Calculated properties

1. a-InGaZnO (In:Ga:Zn = 3:1:2), 36 In atoms, sample 4, generated by quenching, no defect introduced: HSE06 on r2SCAN geometries (remark: such values missed their lab check, which had only other elements; a learned potential made the glass) mean absolute ¹¹⁵In quadrupolar coupling constant C_Q over all sites 232 MHz, mean absolute ¹¹⁵In C_Q of the 16 InO5 sites 257 MHz, mean absolute ¹¹⁵In C_Q of the 19 InO6 sites 204 MHz
2. amorphous InGaZnO4 (cooled at 270 K/ps), 24 In atoms, defect-free, quenched sample 3: r2SCAN meta-GGA (remark: such values missed their lab check, which had only other elements; a learned potential made the glass) mean absolute ¹¹⁵In quadrupolar coupling constant C_Q over all sites 222 MHz, mean absolute ¹¹⁵In C_Q of the 12 InO5 sites 248 MHz, mean absolute ¹¹⁵In C_Q of the 12 InO6 sites 195 MHz